First-principles data

Formula  Symmetry  Functional  Remark  Highest optical phonon frequency at Γ [1/cm]
In₂SnMoO₈  Cmmm, No. 65  PBEsol  without LO-TO splitting  786
Co₂PtNi₂  R3̄m, No. 166  PET-OMat-S (machine-learned potential)  without LO-TO splitting  283
Cr₂InCl₆  P3̄1m, No. 162  PBEsol  without LO-TO splitting  290
Sn₄BiTe₅  I4/m, No. 87  PET-MAD-S 1.6 (machine-learned potential)  without LO-TO splitting  102